Calculated properties

A sheet of MgSnS$_{2}$ (uniaxial Δa/a$_{0}$ = +2%, with a the shortest lattice vector) was studied in PBE (remark: doubtful), where its electron affinity χ equals 4.7 eV.
Within LDA, monoclinic CrTaTe4 (P2/m) is found to have a magnetic moment of 0.4 μB/atom.